First-principles data

Formula & Space group & Theory & Result \\
\hline
Sc5HfZn4 & P4/mmm & r²SCAN & Drude plasma energy ħΩ_p 3.29 eV; rms electron group velocity at E_F 3.18 ×10⁵ m/s; interconnect figure of merit ρλ 15.7 ×10⁻¹⁶ Ω m²; minimum plasma frequency 1.96 eV; largest intraband plasma frequency 3.78 eV; ρλ product along the best axis 12.2 ×10⁻¹⁶ Ω m² \\
Cu2AgAu2Ga2 & C2/m & r²SCAN & E_form -0.1 eV atom⁻¹ \\
O4Ti3 & Fmm2 & HSE06 & maximum absolute local magnetic moment on Ti (atomic-sphere integration) 0.82 μ_B \\
Co3InY3 & Cmcm & r²SCAN & average Y Bader charge 1.49 e; average Co Bader charge -1.24 e; average In Bader charge -0.75 e \\